Simulation summary

SiF2I2 bound to the silicon-terminated (10-11) face of hexagonal-phase MoSi2 by r2SCAN+rVV10//rev-vdW-DF2 (remark: the same calculation in rev-vdW-DF2 missed its lab check on binding energies) => ΔG_ads (harmonic approximation, 200 °C, 10 Pa) 0.75 eV, ΔG_ads (harmonic approximation, 300 °C, 10 Pa) 1.01 eV, ΔG_ads (harmonic approximation, 400 °C, 10 Pa) 1.27 eV
CH2NH adsorbed on Ru(10-11) by RPBE//rev-vdW-DF2 (remark: the same calculation in rev-vdW-DF2 missed its lab check on binding energies) => ΔG_ads (harmonic approximation, 200 °C, 10 Pa) -0.16 eV, ΔG_ads (harmonic approximation, 300 °C, 10 Pa) 0.12 eV, ΔG_ads (harmonic approximation, 400 °C, 10 Pa) 0.39 eV
CH3NH2 surface species on C54-TiSi2(131) with Si and Ti in the outermost layer (axis lengths a < b < c) by rev-vdW-DF2 (remark: this method missed its lab check on binding energies) => ΔG_ads (harmonic approximation, 200 °C, 10 Pa) -0.41 eV, ΔG_ads (harmonic approximation, 300 °C, 10 Pa) -0.17 eV, ΔG_ads (harmonic approximation, 400 °C, 10 Pa) 0.06 eV
SiHI3 adsorbed on Si-terminated ZrSi2(021) (axes c < a < b) by r2SCAN+rVV10//rev-vdW-DF2 (remark: the same calculation in rev-vdW-DF2 missed its lab check on binding energies; some starts fell apart, so it may be short-lived) => ΔG_ads (harmonic approximation, 200 °C, 10 Pa) 0.61 eV, ΔG_ads (harmonic approximation, 300 °C, 10 Pa) 0.88 eV, ΔG_ads (harmonic approximation, 400 °C, 10 Pa) 1.14 eV